Zr3Ti4N7 (R3m), [0001] axis strained uniaxially by +3%
functional: DFT-PBE
average transverse strain: -0.827 %

Cd3S2Se (P3m1), +1% uniaxial strain along [0001]
functional: DFT-PBEsol
average transverse strain: -0.308 %